compound; space group; functional; atomic volume [Å³/atom]
Fe3(HPO4)2(OH)5·2H2O; Cm, monoclinic; r2SCAN+U+rVV10; 9
Co3FeO6; R3, rhombohedral; PBE; 9
TmTa2Ru4Ga; P4/mmm, tetragonal; r2SCAN; 16
MnNi6In2Ge4; P6/mmm, hexagonal; PBE; 14